First-principles data

1. CsCl-type LaZn [Pm-3m], element: H: r²SCAN theoretical Eg (H-filled) 0.00 eV
2. MnSe [Cc]: r²SCAN mass density 4.35 g/cc, decomposition energy ΔEd (compound minus competing phases) 82 meV atom⁻¹, cohesion energy 3.74 eV/atom [observed: MnSe (cubic, Fm-3m): density 5.59 g/cm³ (288 K); MnSe (α, Fm-3m): cohesive energy 697.9 kJ/mol (0 K, mass spectrometry)]
3. KOH·H2O [P2_1]: HSE06+D3 theoretical band gap Eg 6.36 eV
4. Ba4CoRe2O12 [R-3m]: r²SCAN+U mass density 7.43 g/cc
5. Fe3AlO6 [Ima2]: r²SCAN net magnetization 0.00 μB/atom
6. SrBC2I [P2_1]: r²SCAN bulk modulus K 44 GPa
7. Cu3Mo2Cl9 [P1]: r²SCAN+rVV10 theoretical band gap Eg 1.71 eV
8. KTi3Cl6 [R-3]: r²SCAN+rVV10 V/N 24.4 Å^3/atom